{"compound": "triclinic Mn3Se4(011) slab", "space_group": "No. 2", "system": "Se-terminated, with Mn beneath", "method": "r²SCAN", "moment within spheres of topmost atoms (Mn) [μB]": 3.94}
{"compound": "Ruddlesden–Popper Sr3Ti2O7", "space_group": "I4/mmm", "system": "Sr migration by the interstitial mechanism, charge: 2, path: the easiest", "method": "r2SCAN on a learned potential's paths", "migration barrier [eV]": 1.20}
{"compound": "Ba2MgAs2", "space_group": "Cmc21", "system": "self-trapped electron", "method": "r2SCAN+rVV10", "remark": "no self-trapped carrier was found", "trapping energy [eV]": 0.00}
{"compound": "trigonal CoS2O6F2", "space_group": "No. 147", "method": "r2SCAN+U+rVV10", "calculated layer band gap [eV]": 3.76, "calculated layer least direct gap within one spin [eV]": 3.85}
{"compound": "hexagonal KMgP3O9", "space_group": "No. 188", "system": "carbon atom occupying an oxygen lattice site (CO), 12l Wyckoff site, x = 0.07, y = 0.41, z = 0.12, chemical potential limit most favouring the defect", "method": "r2SCAN with HSE06 band edges", "formation energy with Fermi level at valence band top (charge -2) [eV]": 12.32}
{"compound": "monoclinic Bi3In5S12(100) slab", "space_group": "No. 12", "system": "S-terminated, with S and In beneath", "method": "r²SCAN", "tensile surface stress averaged over directions [N/m]": 1.1}
{"compound": "orthorhombic CuGaTeS(110) slab", "space_group": "No. 24", "system": "CuGaS2-terminated, with CuGaTe2 beneath and, on the other side, CuGaTe2-terminated, with CuGaS2 beneath", "method": "r²SCAN", "mean surface energy [J/m²]": 0.35, "filled surface states above valence top [eV]": 0.14, "mean tensile surface stress averaged over directions [N/m]": 0.3}
{"compound": "orthorhombic AlIrO4(110) slab", "space_group": "No. 65", "system": "O-terminated, with Al beneath and, on the other side, O-terminated, with Ir beneath", "method": "r²SCAN", "mean surface energy [J/m²]": 2.16, "mean tensile surface stress averaged over directions [N/m]": -0.7}
{"compound": "orthorhombic ZrNbP(001) slab", "space_group": "No. 62", "system": "Zr-terminated, with P beneath", "method": "r²SCAN", "tensile surface stress averaged over directions [N/m]": 1.4}
{"compound": "Fe0.062Pb0.938S", "space_group": "No. 225", "system": "configurationally random alloy", "method": "r2SCAN+rVV10", "energy of formation [eV per atom]": -0.63}
{"compound": "orthorhombic AgGaS2", "system": "magnesium atom occupying a gallium lattice site (MgGa)", "method": "r2SCAN with HSE06 band edges", "transition level above valence band (+1/0) [eV]": 0.06, "transition level below conduction band (+1/0) [eV]": 2.33, "transition level above valence band (0/-1) [eV]": 0.12, "transition level below conduction band (0/-1) [eV]": 2.26}
{"compound": "low quartz (SiO2)", "system": "magnesium–tin defect pair (MgSi–SnSi)", "method": "PBE0", "remark": "the host may rearrange around Mg_Si–Sn_Si(0); the host may rearrange around Mg_Si(0)", "binding energy (positive if they attract) (Mg_Si(0) + Sn_Si(0) → Mg_Si–Sn_Si(0)) [eV]": 1.44}
{"compound": "monoclinic Sb2S3", "space_group": "No. 12", "system": "antisite sulfur on the antimony sublattice (SSb), Wyckoff site 4i, x = 0.01, y = 0, z = 0.29", "method": "HSE06", "transition level above valence band (+1/-1) [eV]": 0.66, "transition level below conduction band (+1/-1) [eV]": 1.11}
{"compound": "HoTl3", "space_group": "Pm-3m", "system": "(110) surface, ending in half a plane of Tl over HoTl", "method": "r²SCAN", "outer atoms move out from slab middle (Tl) [Å]": -0.06}
{"compound": "wolframite-type MgWO4", "system": "nitrogen atom occupying an oxygen lattice site (NO), at (x, y, z) = (0.28, 0.39, 0.06), Wyckoff 4g", "method": "r2SCAN with HSE06 band edges", "remark": "further charges may be stable", "zero phonon line (electron capture at charge 0) [eV]": 2.63, "relaxation energy (electron capture at charge 0) [eV]": 1.22, "mean phonon energy (electron capture at charge 0) [meV]": 64, "lower bound on the Huang Rhys factor (electron capture at charge 0)": 19.1, "classical barrier to nonradiative capture (electron capture at charge 0) [eV]": 0.41, "emission peak if radiative (electron capture at charge 0) [eV]": 1.41}
{"compound": "scheelite-type CaSeO4", "system": "lithium interstitial (Li_i), Δμ from equilibrium with the host's decomposition products", "method": "r2SCAN with HSE06 band edges", "remark": "further charges may be stable", "formation energy with Fermi level at valence band top (charge +1) [eV]": -1.97, "formation energy with Fermi level at valence band top (charge 0) [eV]": 2.32}
{"compound": "clinopyroxene CaZnGe2O6", "space_group": "C2/c", "system": "(11-1) surface, ending in Ge over O, from the bulk band edges", "method": "HSE06", "electron affinity [eV]": 3.51}
{"compound": "tetragonal Cu2MgO4", "space_group": "No. 88", "method": "r²SCAN", "volume [Å³ per atom]": 9.6}
{"compound": "alpha-SnO", "space_group": "P4/nmm", "system": "N on O's site next to interstitial H", "method": "HSE06", "net spin moment (charge 0) [μB]": 0}
{"compound": "perovskite CaZrS3", "space_group": "Pnma", "system": "Eu on Ca's site, in the growth that favours it most", "method": "r2SCAN with HSE06 band edges", "remark": "Its formation energy is below zero at every Fermi level, so either the crystal takes up this defect in bulk, or a competing phase that would limit it isn't listed", "formation energy with Fermi level in mid gap [eV]": -0.20}
{"compound": "rhombohedral MoF3(01-12) slab", "space_group": "No. 167", "system": "terminated by half a plane of F, with F and Mo beneath", "method": "r2SCAN+U", "outer atoms move out from slab middle (F) [Å]": -0.65}
{"compound": "monoclinic BiSnBS4(001) slab", "space_group": "No. 4", "system": "Bi-terminated, with S beneath, from the bulk band edges", "method": "HSE06", "ionization potential [eV]": 5.20}
{"compound": "monoclinic HfO2", "system": "indium–scandium defect pair (InHf–ScHf)", "method": "HSE06", "remark": "shallow levels aren't counted", "lowest stable charge [e]": -2}
{"compound": "Zn4BeS5", "space_group": "I-4m2", "system": "interstitial H, in the growth that favours it most", "method": "r2SCAN with HSE06 band edges", "formation energy with Fermi level at valence band top (charge +1) [eV]": 0.49, "formation energy with Fermi level at valence band top (charge 0) [eV]": 3.06, "formation energy with Fermi level at valence band top (charge -1) [eV]": 4.82}